DFT results

The (11-21) surface of Nb5Si3N (P6_3/mcm, no. 193) was studied in r2SCAN, where its E_surf equals 2.34 J/m2.
Within r²SCAN+rVV10, the (11-20) surface of CsUF6 (R-3) is found to have an E_surf of 0.20 J/m2.
Within r²SCAN+rVV10, the (110) surface of KTlGeTe5 (I4/mcm) is found to have an E_surf of 0.30 J/m2.
The (001) surface of Ga2AlAsTe3 (Cm, no. 8) was studied in r²SCAN+rVV10 (remark: may be polar), where its E_surf equals 0.59 J/m2.
The (10-10) surface of Nb4SiC2 (P6_3/mmc, no. 194) was studied in r2SCAN, where its E_surf equals 2.25 J/m2.
Within r2SCAN, the (110) surface of CuZn2GaS4 (I-4, no. 82) (remark: may be polar) is found to have an E_surf of 0.66 J/m2.
Within r2SCAN, the (001) surface of Y15RuO16(O2)8 (Cm, no. 8) (remark: may be polar) is found to have an E_surf of 0.92 J/m2.
Within r²SCAN+rVV10, the (130) surface of CsLaMgTe3 (Cmcm, no. 63) is found to have an E_surf of 0.37 J/m2.